First-principles data

Q: What does r2SCAN ΔSCF on r2SCAN+rVV10 geometries give for a Si atom (in a molecule with no bond to the surface; bonded to 4 O) of intact adsorbed Si(OEt)4 on (101) surface of α-cristobalite SiO2 with a single-silanol density of 4.9 nm⁻² (coverage = 0.61/nm2) (remark: not checked against measurements)?
A: The core-level Si 2p3/2 binding-energy shift (relative to Si bonded to 4 O in gaseous Si(OEt)4) is 0.88 eV, the initial-state part of the Si 2p3/2 shift (relative to Si bonded to 4 O in gaseous Si(OEt)4) is 1.50 eV and the final-state (screening) part of the Si 2p3/2 shift (relative to Si bonded to 4 O in gaseous Si(OEt)4) is -0.62 eV.

Task: estimate the HSE06 ΔSCF on r2SCAN+rVV10 geometries result for a Si atom (in C2H6ClSi; bonded to 2 C and Cl, and to N of the surface) of reacted SiMe3Cl (split into C2H6ClSi (on Ga and N) and CH3 (on Ga)) on clean (10-10) surface of GaN (coverage = 1.01/nm2) (remark: not checked against measurements; other products may be lower).
Answer: core-level Si 2p3/2 binding-energy shift (relative to Si bonded to 3 C and Cl in gaseous SiMe3Cl) -0.18 eV

Task: estimate the PBEsol ΔSCF on r2SCAN+rVV10 geometries result for a Si atom (bonded to H and 3 N) of intact adsorbed SiH(NMe2)3 on hydroxylated monoclinic HfO2(-111), with 2.3 terminal OH and 2.3 bridging OH per nm² (coverage 0.76 per nm²) (remark: not checked against measurements).
Answer: core-level Si 2p3/2 binding-energy shift (relative to Si bonded to H and 3 N in gaseous SiH(NMe2)3) 0.34 eV

Q: What does PBEsol ΔSCF on r2SCAN+rVV10 geometries give for a Si atom (bonded to 4 Cl) of intact adsorbed SiCl4 on clean α-Al2O3(0001) (coverage = 0.73/nm2) (remark: not checked against measurements; at best metastable, as a reacted form is lower)?
A: The core-level Si 2p3/2 binding-energy shift (relative to Si bonded to 4 Cl in gaseous SiCl4) is -0.40 eV.

Q: What does PBEsol ΔSCF on r2SCAN+rVV10 geometries give for a Si atom (in C3H9Si; bonded to 3 C, and to O of the surface) of the adsorbed product of the step SiMe3(NMe2) → SiMe3* + NMe2* on O(2×1)/Mo(110) with threefold-hollow adsorption at θ_O = 0.5 (coverage = 0.89/nm2) (remark: not checked against measurements; the product may have lower forms)?
A: The core-level Si 2p3/2 binding-energy shift (relative to Si bonded to N and 3 C in gaseous SiMe3(NMe2), after adding the adsorbate-free surface's work function) is 0.27 eV.

Q: What does r2SCAN ΔSCF on r2SCAN+rVV10 geometries give for a Si atom (in C3H9Si; bonded to 3 C, and to 2 Cu of the surface) of the adsorbed product of the step SiMe3(NMe2) → SiMe3* + NMe2* on bare (111)-oriented copper surface (coverage = 1.14/nm2) (remark: not checked against measurements; the product may have lower forms)?
A: The core-level Si 2p3/2 binding-energy shift (relative to Si bonded to N and 3 C in gaseous SiMe3(NMe2), after adding the adsorbate-free surface's work function) is -1.48 eV, the initial-state part of the Si 2p3/2 shift (relative to Si bonded to N and 3 C in gaseous SiMe3(NMe2), after adding the adsorbate-free surface's work function) is 1.29 eV and the final-state (screening) part of the Si 2p3/2 shift (relative to Si bonded to N and 3 C in gaseous SiMe3(NMe2), after adding the adsorbate-free surface's work function) is -2.77 eV.

Q: What does r2SCAN ΔSCF on r2SCAN+rVV10 geometries give for a Si atom (in SiH; bonded to H, and to 3 Ru of the surface) of reacted SiH3 (split into SiH (on Ru) and 2 × H (on Ru)) on bare (0001)-oriented ruthenium surface (coverage = 0.99/nm2) (remark: not checked against measurements; other products may be lower)?
A: The core-level Si 2p3/2 binding-energy shift (relative to Si bonded to 4 H in gaseous SiH4, after adding the adsorbate-free surface's work function) is -3.23 eV, the initial-state part of the Si 2p3/2 shift (relative to Si bonded to 4 H in gaseous SiH4, after adding the adsorbate-free surface's work function) is 0.89 eV and the final-state (screening) part of the Si 2p3/2 shift (relative to Si bonded to 4 H in gaseous SiH4, after adding the adsorbate-free surface's work function) is -4.12 eV.

Task: estimate the r2SCAN ΔSCF on r2SCAN+rVV10 geometries result for a Si atom (in F3Si; bonded to 3 F, and to W of the surface) of reacted SiF4 (split into F3Si (on W) and F (on W)) on bare (110)-oriented tungsten surface (coverage = 0.88/nm2) (remark: not checked against measurements; other products may be lower).
Answer: core-level Si 2p3/2 binding-energy shift (relative to Si bonded to 4 F in gaseous SiF4, after adding the adsorbate-free surface's work function) -5.17 eV, initial-state part of the Si 2p3/2 shift (relative to Si bonded to 4 F in gaseous SiF4, after adding the adsorbate-free surface's work function) -1.12 eV and final-state (screening) part of the Si 2p3/2 shift (relative to Si bonded to 4 F in gaseous SiF4, after adding the adsorbate-free surface's work function) -4.05 eV

Q: What does RPBE ΔSCF on r2SCAN+rVV10 geometries give for a Si atom (in C6H19N3Si; bonded to 3 N, and to O of the surface) of reacted SiH(NMe2)3 (rearranged) on Ir(111), with a quarter layer of O in fcc hollows (2×2) (coverage 0.98 per nm²) (remark: not checked against measurements; other products may be lower; the hole is probably overscreened in this small cell)?
A: The core-level Si 2p3/2 binding-energy shift (relative to Si bonded to H and 3 N in gaseous SiH(NMe2)3, after adding the adsorbate-free surface's work function) is 1.34 eV.

Task: estimate the PBEsol ΔSCF on r2SCAN+rVV10 geometries result for a Si atom (in C2H6ClSi; bonded to 2 C and Cl, and to Si of the surface) of reacted SiMe2Cl2 (split into C2H6ClSi (on Si) and Cl (on Si)) on clean Si(100)-p(2×2) surface with asymmetric dimers (coverage = 0.85/nm2) (remark: not checked against measurements; other products may be lower).
Answer: core-level Si 2p3/2 binding-energy shift (relative to Si bonded to 2 C and 2 Cl in gaseous SiMe2Cl2) -2.26 eV

Q: What does HSE06 ΔSCF on r2SCAN+rVV10 geometries give for a Si atom (in C3H9Si; bonded to 3 C, and to O of the surface) of reacted SiMe3Cl (split into C3H9Si (on O) and Cl (on In)) on amorphous InGaZnO4 with 6.9 OH groups/nm² (coverage = 0.86/nm2) (remark: not checked against measurements; one small patch, and a learned potential made the glass; the surface is metastable, as it has a lower form; other products may be lower)?
A: The core-level Si 2p3/2 binding-energy shift (relative to Si bonded to 3 C and Cl in gaseous SiMe3Cl) is -0.74 eV.

Task: estimate the HSE06 ΔSCF on r2SCAN+rVV10 geometries result for a Si atom (bonded to 3 H and N; one of 2 alike) of intact adsorbed trisilylamine on bare MgO(100) (coverage 0.71 per nm²) (remark: not checked against measurements; at best metastable, as a reacted form is lower).
Answer: core-level Si 2p3/2 binding-energy shift (relative to Si bonded to 3 H and N in gaseous SiH3(NSi2H6)) -1.55 eV

Q: What does r2SCAN ΔSCF on r2SCAN+rVV10 geometries give for a Si atom (in C4H12NSi; bonded to 2 H and N, and to N of the surface) of the adsorbed product of the step N-H* + SiH2(NHtBu)2 → N-SiH2(NHtBu)* + tBuNH2 on (0001) surface of β-Si3N4 with NH2 and NH coverages of 6.0 and 6.0 nm⁻² (coverage = 0.67/nm2) (remark: not checked against measurements; the product may have lower forms)?
A: The core-level Si 2p3/2 binding-energy shift (relative to Si bonded to 2 H and 2 N in gaseous SiH2(NHtBu)2) is -1.15 eV, the initial-state part of the Si 2p3/2 shift (relative to Si bonded to 2 H and 2 N in gaseous SiH2(NHtBu)2) is -0.19 eV and the final-state (screening) part of the Si 2p3/2 shift (relative to Si bonded to 2 H and 2 N in gaseous SiH2(NHtBu)2) is -0.96 eV.

Q: What does PBEsol ΔSCF on r2SCAN+rVV10 geometries give for a Si atom (bonded to 4 O, and to Ru of the surface) of intact adsorbed Si(OEt)4 on clean (110) surface of RuAl (coverage = 1.00/nm2) (remark: not checked against measurements; at best metastable, as a reacted form is lower)?
A: The core-level Si 2p3/2 binding-energy shift (relative to Si bonded to 4 O in gaseous Si(OEt)4, after adding the adsorbate-free surface's work function) is -1.35 eV.

Q: What does RPBE ΔSCF on r2SCAN+rVV10 geometries give for a Si atom (bonded to H and Cl, and to 2 Ni of the surface) of intact adsorbed SiH3Cl on bare NiAl(110) (coverage 1.08 per nm²) (remark: not checked against measurements; partly dissociated, with a bond stretched by over 18%; at best metastable, as a reacted form is lower)?
A: The core-level Si 2p3/2 binding-energy shift (relative to Si bonded to 3 H and Cl in gaseous SiH3Cl, after adding the adsorbate-free surface's work function) is -2.59 eV.

Task: estimate the RPBE ΔSCF on r2SCAN+rVV10 geometries result for a Si atom (in C2H6NSi; bonded to N, and to 3 Rh of the surface) of reacted SiH3(NMe2) (split into C2H6NSi (on Rh) and 3 × H (on Rh)) on bare (111)-oriented rhodium surface (coverage = 1.01/nm2) (remark: not checked against measurements; other products may be lower).
Answer: core-level Si 2p3/2 binding-energy shift (relative to Si bonded to 3 H and N in gaseous SiH3(NMe2), after adding the adsorbate-free surface's work function) -2.29 eV